First-principles data

Q: What does r2SCAN+rVV10 give for a Br atom (bonded to 3 Pd of the surface) of reacted HBr (split into Br (on Pd) and H (on Pd)) on clean Pd(111) (at a coverage of 0.95/nm²) (remark: other products may be lower)?
A: The bond length Br-Pd (to the surface) is 2.54 Å and the height above the adsorbate-free surface's top heavy atom is 1.9 Å.